Formula  Space group  Case  Method  Result
Ru2FeSn  Fm-3m  (110) surface, 8.7 Å film  GGA-PBEsol  surface formation energy 2.06 J/m²
Ge₄SiC₃  No. 156  (112̄0) surface, 5.0 Å film  GGA-PBE  electron work function 4.50 eV
HfTiCSi  Pm  -  GGA-PBE  electronic DOS in a window of about ±0.4 eV centered on the Fermi energy 0.403 states/eV per atom
AgTcO4  I41/a  (001) surface, 8.3 Å film  LDA  E_vac − E_VBM 7.10 eV
RuIr  R-3m  Pt substituting for Ru, 1 in 16  GGA-PBEsol  energy of substitution -0.01 eV
CoNiSi4  R-3m  -  GGA-PBE  electronic DOS in a window of about ±0.4 eV centered on the Fermi energy 0.195 states/eV per atom
NaLaHf₂O₆  No. 121  -  GGA-PBEsol  average volume per atom 13.1 Å^3/atom
LiBeP  No. 129  (100) surface, 7.2 Å film  HSE06@PBE  calculated smallest direct gap 2.580 eV